Calculated properties

## LuOs2Si2 [I4/mmm], +3% biaxial strain in the (100) plane, other dimensions held
r²SCAN results
mean distance to the nearest neighbour: 2.551 Å
shortest distance from Si to its first shell of neighbours: 2.393 Å
longest distance from Si to its first shell of neighbours: 2.553 Å